Cr1 O6 Pb3 [No. 36] / r²SCAN+rVV10 / mean Bader charge (Pb): 1.41 e / mean Bader charge (Cr): 2.15 e / mean Bader charge (O): -1.06 e
Fe3Rh2 [C2/m] / DFT (r2SCAN) / magnetisation: 1.98 T / spin polarisation at Fermi level: -47 % [measured: Fe0.6Rh0.4 (alloy): saturation moment per atom 2.26 μB (0 K)]
As4 Hf1 Sc2 Zr1 [No. 10] / DFT (r2SCAN) / states at the Fermi level per eV per atom of its element (Sc 3d): 0.48 / states at the Fermi level per eV per atom of its element (Hf 5d): 0.76 / states at the Fermi level per eV per atom of its element (Zr 4d): 1.04 / states at the Fermi level per eV per atom of its element (As 4s): 0.007 / states at the Fermi level per eV per atom of its element (As 4p): 0.11
Ga4 Mo1 Ru5 [No. 123] / DFT (r2SCAN) / states at the Fermi level per eV per atom of its element (Mo 4d): 1.21 / states at the Fermi level per eV per atom of its element (Ru 4d): 1.16 / states at the Fermi level per eV per atom of its element (Ga 4s): 0.009 / states at the Fermi level per eV per atom of its element (Ga 4p): 0.12